Computed values

According to CCSD(T)//ωB97X-D3(BJ), the loss of S⁻ from SeS$_{2}$ on gas-phase electron attachment to leave neutral SeS (remark: not checked against measurements) has a thermochemical onset at 0 K of 0.30 eV.

At the r²SCAN+rVV10 level, a vacuum-separated HfO$_{2}$ (110) slab containing 6 cation planes and constructed from the tetragonal structure (space group P42/nmc) (NH$_{3}$ adsorbed on both surfaces at 1 per 26 Å² each, indexed to lattice parameters 3.6, 3.6 and 5.2 Å) (remark: not checked against measurements; the film left that phase as it relaxed, and what it became depends on the search) shows a surface excess energy per unit area relative to the parent crystal and gaseous NH$_{3}$ at 0 K, averaged over both sides of 0.606 J/m^2 and an E$_{rel}$ w.r.t. monoclinic P21/c bulk and NH$_{3}$(g) at 0 K of 291.8 meV per cation.

At the r²SCAN+rVV10 level, a Cl atom (bonded to Hf; one of 4 alike) of intact adsorbed HfCl4 on a-Si$_{3}$N$_{4}$ with 4.3 NH$_{2}$ sites and 4.3 NH sites per nm² of surface (areal coverage of 0.86 per square nanometer) (remark: one small patch, and a learned potential made the glass; the surface is metastable, as it has a lower form) shows a bonded Cl–Hf distance of 2.45 Å and a height along the surface normal, measured from the adsorbate-free slab's topmost heavy atom of 0.7 Å.

According to optB86b-vdW on r²SCAN geometries, migration of the molybdenum interstitial in zirconium diboride [No. 191] (remark: not checked against measurements) has a migration energy in the (001) plane of 1.65 eV, a 3D migration barrier of 1.68 eV, an energy cost of the true interstitial over the most stable form, where it replaces a host atom on its site of 0.83 eV and a direct interstitial hopping barrier (no intermediate substitutional configuration) of 0.82 eV.

At the r2SCAN level, wurtzite AlN with La on 16.7% of the cation sites ((0001) film at +1% biaxial strain, one quasi-random Al40La8N48 cell, single domain) (remark: the same calculation in r2SCAN+rVV10 missed its lab check) shows a piezoelectric charge constant d$_{33}$,f of a clamped film, perpendicular to the film plane of 4.34 pm/V.

According to scalar-relativistic r²SCAN, a single gas-phase pair of neutral Ba and Ir atoms (lowest electronic state found, relative to the separated-atom limit) (remark: not checked against measurements) has a potential energy of interaction with the atoms 0.9 Å apart of 530.9 eV, a potential energy of interaction with the atoms 1 Å apart of 329.6 eV and a potential energy of interaction with the atoms 1.1 Å apart of 204.6 eV.

At the r²SCAN+rVV10 level, Ir 2-atom cluster on dimerized Si(100)-(2×1) carrying a single F on every dimer atom (lowest-energy motif found, surface reactions not excluded) (remark: an atom lies within the surface; it reacts with the surface, and a lower structure may well be missing) shows a d$_{min}$(Ir-Ir) in the cluster of 2.77 Å, a shortest interatomic distance to Si in the surface of 2.34 Å, a total Bader charge of the cluster of -2.95 e, a Σm_Hirshfeld over the cluster atoms (spin only) of 0.0 μ_B and an adhesion energy of the cluster to the support, without cluster relaxation energy (positive = attractive) of 10.01 eV.

At the B3LYP-D4/C-PCM level, the third transition state in the aqueous cleavage of the Ge-O bond of GeCl3-OGeH3 (a cluster model of GeO2) by water (3 further explicit waters, in pure water, associative path; at this point: H transfer) shows a r(Ge–O_leaving) of 1.903 Å and an imaginary frequency magnitude of 607 1/cm.

At the ωB97M-V//ωB97X-D3(BJ) level, the gas-phase dissociation MoCl5(NCO)⁺ (rearranged) → MoCl4(NCO) + Cl⁺ (remark: not checked against measurements; far from the other functionals) shows a ΔE$_{diss}$(0 K) of 5.27 eV.

According to HSE06 on r²SCAN+rVV10 geometries, w-Zn$_{0.67}$Mg$_{0.33}$O containing uncompensated V_O at 2.08% of the O sites (stress-free, one Zn$_{32}$Mg$_{16}$O$_{47}$ SQS, most favourable unconstrained ferroelectric reversal path identified in a cell of 48 f.u.) has a calculated band gap (at the transition state) of 2.48 eV.

According to r²SCAN+rVV10, an MFM capacitor at 0 V (ferroelectric: tetragonal P4mm PbZr$_{0.5}$Ti$_{0.5}$O$_{3}$ (001), both electrodes: Cu (001)) (17 cation planes thick, ending in (Zr,Ti)O2, ordered alloy, fcc Cu strained to fit the film, abrupt single-domain model) (remark: the same calculation in HSE06 missed its lab check) has an electron Schottky barrier height with polarization pointing away from the interface of 1.40 eV, an electron SBH at the interface on the head side of the polarization vector of 0.32 eV, a p-type Schottky barrier with polarisation pointing away from the interface of 1.41 eV and a hole barrier height for polarization directed toward the interface of 2.50 eV.

At the HISS level, V_Si near the interface of SiO$_{2}$ on the polar faces of 4H-SiC (6.4 Å beneath the SiO$_{2}$-covered (000$\bar{1}$) C face of 4H-SiC, interface 2, site coordinated to 4 C) (remark: one site in one model; the defect moves or rebonds away from this site; a broken-symmetry spin state; the same calculation in HSE06 missed its lab check) shows an effective U for charge state +1 of 0.97 eV, an effective U for charge state 0 of -0.37 eV and an effective U for charge state -1 of 0.75 eV.

According to r²SCAN+rVV10, the reaction Zn (adatom) + In (top layer) → Zn (top layer) + In (adatom) (an adatom's exchange into the top layer) on clean InP (110) (1.47 nm² simulation cell) (remark: not checked against measurements) has a barrier height of 1.09 eV and an energy barrier of the reverse step of 1.48 eV.

At the PBE0-D3(BJ) on r²SCAN+rVV10 geometries level, one He atom in amorphous SiO2 (at one cell's lowest site, centred 3.07 Å from the nearest atom of the undisturbed glass, closest contact He to O 3.07 Å) (remark: not checked against measurements; a learned potential made the glass) shows a dissolution energy (referenced to the free gas, negative if favorable) of -0.05 eV.

According to rev-vdW-DF2, an ordered monolayer of the alkyne C20H38 (R-C≡CH → RCC* + ½ H2, R = octadecyl) on bare W(110) (4.04 molecules per nm², 2 per cell) (remark: this kind of calculation missed its lab check; such changes were mostly too negative) has a work function difference (coated minus uncoated) of -1.11 eV.

At the r²SCAN+rVV10 level, an interfacial Si dangling bond (O₂Si back-bonds) at the Si(001)/SiO$_{2}$ interface, structural model 2 (0.9 Å into the amorphous SiO2 from interface 1, total charge 0, reaction: Si-H + HF → Si-F + H2) (remark: one path at one site in one model; the reactants have a lower arrangement; not checked against measurements) shows a ΔE$_{IS}$ relative to a lone neutral passivated DB and HF gas of -0.18 eV.

According to ωB97M-V//PBE0-D3(BJ), the gas-phase reaction Al(CH2CHCH2)I2 → Al(CH2CHCH)I + HI (remark: this method missed its lab check on main-group barriers; the saddle lies below the separated products) has an enthalpy of activation at 298 K for a single step of 216.6 kJ/mol.

According to scalar-relativistic LDA, a single gas-phase pair of neutral S and Fe atoms (lowest electronic state found, head-on collision, vs. center-of-mass energy) (remark: not checked against measurements) has a distance of closest approach r$_{0}$ at E = 1 eV of 1.467 Å, a distance of closest approach r$_{0}$ at E = 3 eV of 1.417 Å, a distance of closest approach r$_{0}$ at E = 10 eV of 1.293 Å, a distance of closest approach r$_{0}$ at E = 30 eV of 1.112 Å, a distance of closest approach r$_{0}$ at E = 100 eV of 0.876 Å and a distance of closest approach r$_{0}$ at E = 300 eV of 0.683 Å.

At the LAK on r²SCAN geometries level, an O atom (bonded to 3 In and 1 Zn; to 4 In and 1 Zn without the defect; 3.78 Å from the defect) at interstitial H (charge -1; as H on metal; nearest metals Zn at 1.7 Å, In at 1.8 Å, Zn at 2.7 Å, Zn at 2.8 Å and Zn at 2.8 Å) in amorphous indium-zinc oxide (1:1 In:Zn) (remark: such values missed their lab check; a learned potential made the glass; usually not the lowest form at this charge) shows a ¹⁷O quadrupole coupling C_Q (eQV_zz/h) of 3.44 MHz.

According to ωB97M-V//ωB97X-D3(BJ), gaseous Os(OH) (name: hydroxoosmium) has a cation energy change on optimisation from the neutral molecule's geometry of -0.05 eV and an anion relaxation energy (E$_{relaxed}$ − E$_{neutral}$ geometry) of -0.25 eV.

According to PBEsol, cubic rocksalt (B1) GaN with 50% erbium substitution on the cation sublattice (fully relaxed Ga$_{24}$Er$_{24}$N$_{48}$ supercell, one special quasi-random structure) (remark: not checked against measurements) has a lattice parameter a of 4.618 Å.

At the ωB97M-V//ωB97X-D3(BJ) level, the gas-phase dissociative electron attachment e⁻ + SbPhCl2 → SbCl2 + Ph⁻ (remark: not checked against measurements) shows a thermochemical onset at 0 K of 1.80 eV.

At the r2SCAN level, La,Cl-codoped polar orthorhombic ZrO$_{2}$ (Pca2₁) with La on 3.12% of cation sites and Cl on 1.56% of anion sites (unstressed, one Zr$_{31}$LaO$_{63}$Cl special quasi-random structure, single-domain, long axis labelled 1, positive 3 along the polarization relative to the fluorite parent phase) (remark: not checked against measurements) shows a piezoelectric coefficient e$_{33}$ of -1.49 C/m², a piezoelectric coefficient e$_{31}$ of -2.14 C/m², a piezoelectric coefficient e$_{32}$ of -1.92 C/m², a piezoelectric coefficient e$_{15}$ of -0.36 C/m² and a piezoelectric coefficient e$_{24}$ of 0.66 C/m².

According to HSE06-D3(BJ)//r²SCAN+rVV10 with a CCSD(T) cluster correction, the reaction AsH3(g) + H* → AsH2* + H2(g) (exchange with a surface group; the two bonds swap partners) at a surface Ge atom on H-covered Ge(111) (1.25 nm² cell) (remark: not checked against measurements) has an energy of adsorption before reaction, with negative values for bound states of -0.22 eV, an energy of the separated products relative to the separated reactants of -0.60 eV, a pre-desorption reaction energy, from separated reactants to adsorbed products of -0.65 eV and an energy required to desorb the gaseous product of 0.04 eV.

According to r2SCAN, hafnium on a lattice site in iridium [No. 225] has a partial charge on hafnium from Bader analysis of 1.85 e, a local magnetic moment on Hf of 0.0 μ_B, a relaxation volume of 4.7 Å3 and a shortest hafnium-iridium distance of 2.74 Å.

At the r²SCAN+rVV10 level, the reaction C6H13S* → C6H13* + S* at a full inhibitor layer of hexanethiol (bound by HexSH → C6H13S* + ½ H2; 5.7 per nm²) on bare Ru(0001) (1.57 nm² cell) shows a S–C separation at the saddle point for the bond that breaks of 2.46 Å and a lower bound on the saddle-point imaginary frequency of 160 1/cm.

At the harmonic transition-state theory on rev-vdW-DF2 level, cyclo[C(CC)CHCHCHCHCH]* → cyclo[C(CC)CCHCHCHCH]* + H* on Mo(111) (remark: this method missed its lab check on barriers; a lower minimum than the products' lies just after the saddle) shows a base-10 logarithm of the per-site reverse rate constant in s⁻¹ at 300 °C and unit coverages of 4.8.

According to B2GP-PLYP-D3(BJ)//ωB97X-D3(BJ), the gas-phase dissociative electron attachment e⁻ + Ru(CO)(CNMe) → Ru(CO)⁻ + CNMe (CNMe: methyl isocyanide) (remark: not checked against measurements; a ground state's spin is unsure; spin-contaminated) has a thermochemical onset at 0 K of 1.09 eV.

According to HSE06, Ru-for-Hf substitution in a freestanding 1T-phase HfS$_{2}$ monolayer (remark: such sites, shapes and spins missed their lab check) has a total spin magnetisation (q = 0) of 2 μ_B, a separation between the Ru atom and its closest neighbour, S, for q = 0 of 2.40 Å, a q$_{Bader}$(Ru), charge state 0 of 1.02 e, a total spin magnetisation (q = -1) of 1 μ_B, a separation between the Ru atom and its closest neighbour, S, for q = -1 of 2.47 Å and a q$_{Bader}$(Ru), charge state -1 of 0.84 e.

According to r2SCAN, a Zn atom (bonded to 4 O; to 5 O without the defect; 2.23 Å from the defect) at an O vacancy (charge 0; the missing O was bonded to 2 In, 1 Ga and 1 Zn; nearest metals Ga at 1.5 Å, Zn at 2.2 Å, In at 2.3 Å, In at 2.8 Å and Ga at 3.3 Å) in a-InGaZnO$_{4}$ (cooling rate 270 K/ps) (remark: not checked against measurements; a learned potential made the glass; with the core hole its sign may differ) has an initial-state Zn 1s core-level shift (CLS) from the mean Zn binding energy in the defect-free film of 0.39 eV and an initial-state contribution to the Zn 1s binding energy shift, referenced to the same atom with no defect present of 0.04 eV.

According to HSE06-D3(BJ)//r²SCAN+rVV10, the reaction Br* + H* → HBr(g) (recombinative desorption) at two bonded surface atoms (Si-Br and Ge-H) on otherwise H-terminated Si(110) (1.25 nm² simulation cell) (remark: not checked against measurements) has a reaction energy including product desorption of 2.77 eV, a reaction energy ΔE before by-product desorption, products adsorbed of 2.37 eV and an energy required to desorb the gaseous product of 0.40 eV.

At the optB88-vdW//rev-vdW-DF2 level, the elementary step Al(N(CH$_{3}$)$_{2}$)2Cl* → Al(N(CH$_{3}$)$_{2}$)2* + Cl* over the Al–Rh-terminated (110) surface of RhAl (remark: this method puts whole depositions too far uphill) shows a reaction energy with each species adsorbed separately of 0.31 eV.